Simulation summary

| Formula | Space group | System | Method | Minimum distance between the two sulfur atoms [Å] |
|---|---|---|---|---|
| triclinic Zr₃Rb₆S₂F₁₆ | P1 | far pair | PBEsol | 2.101 |